Computed values

We ran r²SCAN+rVV10 on the (312̄) face of CaAgZn (C2/m, #12) and found that its surface energy σ is 0.93 J/m2.
We ran HSE06 hybrid DFT on Ruddlesden-Popper K₃Zn₂F₇ and found that its enthalpy of formation is -2.73 eV atom⁻¹.
When Sc₃IrO₆ (R3̄, #148) is calculated with an optimally tuned hybrid (PBE-based), the tuned short-range exact-exchange admixture is 22.1 % and the WF spread Ω for the orbital used to tune the hybrid is 2.82 Å².
We ran r²SCAN, with faces that a learned potential relaxed and DFT didn't on HfMoN₂ (Pnma, #62) and found that its 5 nm particle formation energy from slabs optimized with a machine learning potential rather than DFT is -1.042 eV atom⁻¹.